Calculated properties

Calculations on palladium incorporated on the zinc sublattice (PdZn) in monoclinic ZnBa2O3 (C2/c, no. 15) (1 in 4) with r2SCAN+rVV10 yield a substitution energy of 3.20 eV.
Calculations on lead incorporated on the gallium sublattice (PbGa) in monoclinic Al2GaSb3 (P2, no. 3) (1 in 4) with DFT (LDA) (remark: doubtful: it includes the strain energy of another functional's geometry) yield a substitution energy of 1.06 eV.
With MACE-MPA-0 (machine-learned potential), we obtain for sulfur incorporated on the oxygen sublattice (SO) (site 3 of 7) in monoclinic Ti2Al2GeO9 (C2/m, no. 12) (1 in 18) a substitution energy of 2.49 eV.
Calculations on zinc incorporated on the aluminum sublattice (ZnAl) in trigonal Al3Pt2Y (P-3m1, no. 164) (1 in 27) with PET-OMat-S (machine-learned potential) yield a substitution energy of 0.49 eV.